Calculated properties

- AlN(10-10) surface with every topmost Al capped by one NH2 and every topmost N by one H, surface Al atom (bonded to 3 N, and to F of the adsorbate; 1.8 Å below the adsorbate-free surface's top heavy atom) beside reacted WF6 (split into F5H2NW (with NH2 from the slab, on N) and F (on Al)), adsorbed at a surface density of 1.08 × 10¹⁴ per cm²: r2SCAN+rVV10 (remark: other products may be lower) shortest bond length Al-N 1.87 Å, longest bond length Al-N 1.88 Å, bond length Al-F (to the adsorbate) 1.68 Å
- non-crystalline In–Ga–Zn oxide with [In]:[Ga]:[Zn] = 3:2:1, O atom (bonded to 2 In and 1 Ga; 2.93 Å from the defect) at interstitial H (charge -1; as a hydroxyl; nearest metals In at 2.4 Å, Zn at 2.4 Å, In at 2.5 Å, Ga at 2.6 Å and In at 3.1 Å): r2SCAN (remark: such values missed their lab check; a learned potential made the glass; metals trap two of the electrons, and in HSE06 such forms are almost never as stable as charge +1) quadrupole coupling C_Q of ¹⁷O 4.91 MHz, field-gradient asymmetry η 0.54
- the reaction Al(C2H5)Cl* → Al(C2H5)* + Cl* on Al-terminated NiAl(100): r2SCAN+rVV10//rev-vdW-DF2 (remark: this method puts whole depositions too far uphill) reaction energy (each species adsorbed separately) -0.60 eV
- hydroxylated rutile SnO2(110), with 4.7 terminal OH and 4.7 bridging OH per nm², after replacing 2.3 OH per nm² by Br, 1.29 nm² cell: r2SCAN+rVV10 (remark: sensitive to the slab's thickness) number of broken back bonds in the cell 0
- uncovered InAs(110) surface, reaction SiH3(NiPr2) → SiH3* + NiPr2* (dissociative adsorption), A = 1.57 nm² per surface cell: r2SCAN+rVV10 zero-point correction to the activation barrier (from the adsorbed state) -0.05 eV, zero-point correction to the transition-state energy (relative to the separated reactants) -0.03 eV, zero-point correction to the adsorption energy before reaction 0.01 eV, zero-point correction to the reaction energy (from the separated reactants to the product) -0.05 eV
- interstitial O near the interface of Al2O3 on Ge(001), 6.3 Å into the amorphous Al2O3 from interface 2, the lower (001) face of Ge against Al2O3, bonded to 1 Al + 1 O at charge 0, Fermi level at the VBM of Ge, against O2 molecules: r2SCAN (remark: one site in one model; not checked against measurements) formation energy (charge 0) 1.49 eV
- ZB GaAs, Co in an interstitial position, charge +1, spin 1, about Td symmetry, nucleus: As with 4 Ga at 2.41 to 2.46 Å, 4.98 Å from the atom with the most spin, mean of 4 alike: HSE06 (remark: the isotropic part lacks core polarization; in a test radical the isotropic part was over 25% off the all-electron value) principal ⁷⁵As hyperfine value (smallest in size) -2.04 MHz, principal ⁷⁵As hyperfine value (middle in size) -2.04 MHz, principal ⁷⁵As hyperfine value (largest in size) -2.09 MHz
- hydroxylated wurtzite ZnO(0001), with 5.6 bridging OH per nm², surface Zn atom (bonded to 3 O, and to O of the adsorbate; 1.2 Å below the adsorbate-free surface's top heavy atom) beside reacted iPrOH (split into C3H7O (on Zn) and H (on O)), coverage 0.92 per nm²: r2SCAN on r2SCAN+rVV10 geometries (remark: the slab has an unscreened polarization field; other products may be lower) Bader charge of Zn (ground state) 1.29 e, Bader charge of Zn (with the core hole, counting its charge) 1.87 e